Simulation summary

When a Cu2HfSn(110) slab (space group Fm-3m) is calculated with RPBE, the RPBE adsorption energy of H is -0.36 eV, the ΔE_OH* (RPBE) is -1.37 eV and the RPBE-calculated ΔE_ads(H) − ΔE_ads(OH) is 1.02 eV. When CaMn2F6 (space group P42/mnm) is calculated with r2SCAN+U, the E_f is -3.36 eV per atom. In the lab, CaCO3 (R-3c) shows a density of 2.7 g/cm³ (298 K). We ran hybrid DFT (HSE06) on calcium carbonate (space group P-1) and found that its computed smallest direct gap is 7.08 eV, its ρ is 2.71 g cm⁻³ and its energy relative to competing phases is 13 meV/atom. We ran DFT (r2SCAN) on Ag11Ba3 (space group Immm) and found that its net magnetization is 0.00 μB per atom.